{"compound": "In2TeO6", "space_group": "P321, #150", "method": "DD-r2SCANH with spin-orbit coupling", "lowest direct band-to-band transition energy minus band gap in DD-r2SCANH [eV]": 0.00}
{"compound": "Ba2CuScO4", "space_group": "P4/mmm, #123", "method": "DD-r2SCANH with spin-orbit coupling", "lowest direct band-to-band transition energy minus band gap in DD-r2SCANH [eV]": 0.12}
{"compound": "MgZn3S4", "space_group": "P-43m", "method": "DD-r2SCANH with spin-orbit coupling", "lowest direct band-to-band transition energy minus band gap in DD-r2SCANH [eV]": 0.00}
{"compound": "double perovskite Ba2InTaO6", "method": "DD-r2SCANH with spin-orbit coupling", "lowest direct band-to-band transition energy minus band gap in DD-r2SCANH [eV]": 0.00}
{"compound": "Ba2Mg3H10", "space_group": "C2/m, #12", "method": "DD-r2SCANH with spin-orbit coupling", "lowest direct band-to-band transition energy minus band gap in DD-r2SCANH [eV]": 0.39}
{"compound": "La2CrO6", "space_group": "C2/c, #15", "method": "DD-r2SCANH with spin-orbit coupling", "lowest direct band-to-band transition energy minus band gap in DD-r2SCANH [eV]": 0.01}
{"compound": "SrInAlTe4", "space_group": "P4/nbm", "method": "DD-r2SCANH with spin-orbit coupling", "lowest direct band-to-band transition energy minus band gap in DD-r2SCANH [eV]": 0.19}
{"compound": "Al2GeTe", "space_group": "I-42d, #122", "method": "DD-r2SCANH with spin-orbit coupling", "lowest direct band-to-band transition energy minus band gap in DD-r2SCANH [eV]": 0.00}
{"compound": "Na2SrCl4", "space_group": "Cmcm, #63", "method": "DD-r2SCANH with spin-orbit coupling", "lowest direct band-to-band transition energy minus band gap in DD-r2SCANH [eV]": 0.00}
{"compound": "alpha-MoTe2", "method": "DD-r2SCANH with spin-orbit coupling", "lowest direct band-to-band transition energy minus band gap in DD-r2SCANH [eV]": 0.22}
{"compound": "cubic perovskite PbHfO3", "method": "DD-r2SCANH with spin-orbit coupling", "lowest direct band-to-band transition energy minus band gap in DD-r2SCANH [eV]": 0.00}
{"compound": "Ca3PbSe4", "space_group": "Pmmm, #47", "method": "DD-r2SCANH with spin-orbit coupling", "lowest direct band-to-band transition energy minus band gap in DD-r2SCANH [eV]": 0.00}